Calculations on the reaction Ta(NMe2)5 → Ta(NMe2)4* + NMe2* (Ta(NMe2)5 = pentakis(dimethylamido)tantalum) at a full inhibitor layer of acetylacetone (enol) (bound by Hacac → C5H7O2* + ½ H2; 2.7 per nm²) on clean (111) facet of Cu (lateral cell area: 1.48 nm²) with r2SCAN+rVV10 (remark: an unconfirmed saddle; the inhibitors move aside, over an unknown barrier) yield a net Bader charge of the reacting Cu atom at the TS of 0.22 e, a net Bader charge of the reacting Ta atom at the TS of 2.54 e and a net Bader charge of the reacting N atom at the TS of -1.08 e.